When Co2TiSnO6 [R3] is calculated with rigid-ion Morse (force field), the G_H is 66.24 GPa, the polycrystalline Young's modulus (Hill) is 172.9 GPa, the highest Γ-point phonon frequency of the simulation cell is 765.3 cm-1, the ΔE_mix vs. R-3 CoTiO3 and R-3 CoSnO3 is 1.435 meV/atom, the ν (Hill average) is 0.305 and the longitudinal acoustic velocity (polycrystalline average) is 6.421 km s⁻¹.
We ran RPBE on the (11-20) surface plane of CdHgS2 [P3m1, no. 156] (film thickness 6.3 Å) and found that its calculated energy gap is 1.6 eV.
When the (0001) surface plane of ScSn3 [P63/mmc, no. 194] (film thickness 8.4 Å) is calculated with LDA (remark: doubtful), the electronic DOS in a window of about ±0.2 eV centered on the Fermi energy is 0.677 states/eV per atom.
We ran r²SCAN on In2Ga2Al2Sb5As [Pm] and found that its ΔE_mix vs. Pm InGaAlAs3 and Pm InGaAlSb3 is 22.49 meV/atom.